DFT results

We ran HSE06 on S on C's site next to a vacancy of Si in 4H-SiC (P63mc) (4H polytype, charge 0, spin 1, on the hexagonal site of C and the hexagonal site of Si, about Cs symmetry, nucleus: C with 4 Si at 1.88 to 1.90 Å, 2.95 Å from the atom with the most spin, mean of 2 alike) and found that its isotropic HFCC for ¹³C is 7.21 MHz, its dipolar ¹³C hyperfine coupling constant T (A∥ = a_iso + 2T) is 2.39 MHz, its net spin within the atom's Voronoi cell is 0.041 electrons, its atomic s spin population ρs (PAW sphere) is 0.003 electrons and its atomic p spin population ρp (PAW sphere) is 0.025 electrons.
We ran HSE06-D3(BJ)//r2SCAN+rVV10 on a neutral Al atom on C's site in clean diamond(001)-2×1 (1.01 nm² slab cell) (remark: r2SCAN+rVV10 missed its lab check; its electronic state is in doubt) and found that its ΔE(9→top), negative when favorable is -6.36 eV, its E_seg(9→3), inter-row site, negative = favourable is -2.63 eV and its E(layer 6) − E(layer 9) is -0.15 eV.
When a complex of a Ca-on-Al substitution and a Sc-on-Al substitution (CaAl–ScAl) in w-AlN (charge 0, spin 1/2, about C1 symmetry, nucleus: Sc with 5 N at 2.01 to 2.88 Å, part of the defect, 4.0 Å from the atom with the most spin) is calculated with DD-PBE0 on HSE06 geometries, the net spin within the atom's Voronoi cell is 0.001 electrons.
We ran HSE06 on a Cr-on-B substitution (CrB) in c-BN (charge +1, spin 1, about Td symmetry, nucleus: B with 4 N at 1.56 to 1.57 Å, 4.43 Å from the atom with the most spin, mean of 12 alike) (remark: in a test radical the isotropic part was over 25% off the all-electron value) and found that its ¹¹B isotropic HFCC is -0.01 MHz and its ¹¹B anisotropic hyperfine constant b (A∥ = a + 2b) is 0.28 MHz.
We ran PBEsol ΔSCF on r2SCAN+rVV10 geometries on an O atom (in C5MoO5; bonded to C; one of 3 alike) of reacted Mo(CO)6 (split into C5MoO5 (on N and Si) and CO (on N and Si)) on bare β-Si3N4(0001) (coverage 0.67 per nm²) (remark: not checked against measurements; the surface is metastable, as it has a lower form; other products may be lower) and found that its shift in O 1s binding energy from O bonded to C in gaseous hexacarbonylmolybdenum is -1.51 eV.
We ran PBEsol on the band of the twist of CH2 bonded to C and three Mo (mixed with the twist of CH2 bonded to C and two Mo; one mode per cell) at the reacting site after the step Et* → CH2=CH2* + H* (earlier: Et is adsorbed alone) on bare Mo(110) surface (lateral cell size 1.1 nm²) (remark: such values missed their lab check in r2SCAN+rVV10; the product may have lower forms) and found that its band position (harmonic approximation) is 819 cm⁻¹.
We ran LAK on r2SCAN geometries on an O atom (bonded to 1 In, 2 Ga and 1 Zn; 3.52 Å from the defect) at an O vacancy holding one H (charge +1; as H on metal; the missing O was bonded to 1 In, 1 Ga and 2 Zn; nearest metals Zn at 1.8 Å, Zn at 1.9 Å, In at 2.2 Å, Ga at 2.3 Å and Zn at 3.4 Å) in amorphous In-Ga-Zn oxide (In:Ga:Zn = 2:1:3) (remark: such values missed their lab check; a learned potential made the glass) and found that its ¹⁷O quadrupole coupling C_Q (eQV_zz/h) is 2.18 MHz.
We ran HSE06 on a complex of a P-on-Si substitution and a P-on-Si substitution (PSi–PSi) in sinoite (Si2N2O) (lowest-energy structure taken separately for each charge) (remark: not checked against measurements) and found that its lowest eigenvalue of the elastic dipole tensor in charge state -2, with the Fermi level at the VBM (positive for lattice expansion) is 4.9 eV, its middle of the three eigenvalues of the elastic dipole P, charge state q = -2, Fermi level pinned at the VBM, P > 0 for expansion is 11.3 eV and its P1 in the -2 charge state for EF = Ev (elastic dipole principal values ordered P1 ≥ P2 ≥ P3, positive for dilatation of the crystal) is 12.7 eV.